First-principles data

## TbTa$_2$Os$_2$(001) surface [I4/mmm, No. 139]
DFT (PBEsol) results
work function: 3.50 eV

## La$_2$Ni$_2$In(100) surface [Pbam, No. 55], ISPIN = 1
r2SCAN meta-GGA results
work function: 2.81 eV

## CaPd$_2$Ag(100) surface [I4/mmm, No. 139]
r2SCAN meta-GGA results
work function: 3.69 eV

## LaNiAl$_6$(112) surface [P4/mmm, No. 123], ISPIN = 1
r2SCAN meta-GGA results
work function: 4.31 eV

## CeNiGe [P63/mmc], (11-24) surface
r2SCAN meta-GGA results
work function: 3.39 eV

## CsZnBi(0001) surface [P$\bar{6}$m2, No. 187]
RPBE results
work function: 1.31 eV

## cubic niobium-tin(221) surface
r2SCAN+rVV10 results
work function: 4.00 eV

## Mn5GeSi2 [Cmcm], (111) surface
r2SCAN+rVV10 results
work function: 4.16 eV

## Y$_5$Te$_4$Se(110) surface [I4/m, No. 87]
r2SCAN+rVV10 results
work function: 3.03 eV

## Ti2Mo2C3 [C2/m], (201) surface
r2SCAN meta-GGA results
work function: 3.89 eV

## Ti$_2$GaO(10$\bar{1}$2) surface [P6$_3$/mmc, No. 194]
DFT (PBEsol) results
work function: 3.43 eV

## Na$_2$Ba$_2$Mg$_{15}$(10$\bar{1}$0) surface [R$\bar{3}$m, No. 166]
r2SCAN+rVV10 results
work function: 3.41 eV

## W2Si [Fddd], (101) surface
r2SCAN meta-GGA results
work function: 4.60 eV

## W$_3$Al(210) surface [Pm$\bar{3}$n, No. 223]
r2SCAN meta-GGA results
work function: 4.60 eV

## NiPt$_4$(231) surface [I4/m, No. 87]
r2SCAN meta-GGA results
work function: 5.26 eV

## Sr$_2$PdSn$_6$(20$\bar{2}$1) surface [P$\bar{3}$m1, No. 164]
r2SCAN meta-GGA results
work function: 3.60 eV

## Sr$_3$CrN$_3$(10$\bar{1}$1) surface [P6$_3$/m, No. 176], ISPIN = 1
r2SCAN meta-GGA results
work function: 2.52 eV

## LiZrSb [P4/nmm], (001) surface
r2SCAN meta-GGA results
work function: 3.29 eV

## V$_2$IrC(10$\bar{1}$0) surface [P6$_3$/mmc, No. 194]
r2SCAN meta-GGA results
work function: 4.79 eV

## V3Sn [Cmcm], (110) surface
r2SCAN meta-GGA results
work function: 4.49 eV

## Hf4NiGe4 [C2/m], (20-1) surface, no spin
DFT (PBEsol) results
work function: 4.34 eV

## Fe8Zn [I4/mmm], (301) surface
r2SCAN meta-GGA results
work function: 4.77 eV

## A15 Cr$_3$Ir(211) surface
r2SCAN meta-GGA results
work function: 4.27 eV

## NiAs-type titanium arsenide(10$\bar{1}$1) surface
DFT (PBEsol) results
work function: 3.29 eV

## Fe$_{10}$OF$_{19}$(010) surface [Amm2, No. 38]
r2SCAN+U+rVV10 results
work function: 5.10 eV

## YAu4Si2 [Cmmm], (010) surface
r2SCAN meta-GGA results
work function: 4.32 eV

## La3Pd4Sb4 [Immm], (107) surface
r2SCAN meta-GGA results
work function: 3.84 eV

## Dy2PdGe [P21/m], (100) surface
r2SCAN meta-GGA results
work function: 3.14 eV

## BaGaN(11$\bar{2}$) surface [C2/m, No. 12]
r2SCAN meta-GGA results
work function: 2.41 eV

## YGa$_6$(101) surface [P4/nbm, No. 125]
r2SCAN meta-GGA results
work function: 3.97 eV

## EuAuHg2 [Cmcm], (150) surface
r2SCAN meta-GGA results
work function: 3.69 eV

## FeGa$_4$Al(001) surface [I4/mcm, No. 140]
r2SCAN meta-GGA results
work function: 4.18 eV